Simulation summary

[rVV10] Ta2WSnSe8 [P3m1] (remark: without LO-TO splitting): highest Γ-point phonon frequency = 264 cm-1
[PBEsol] W3Mo2Ru [P4/mmm] (remark: without LO-TO splitting): highest Γ-point phonon frequency = 251 cm-1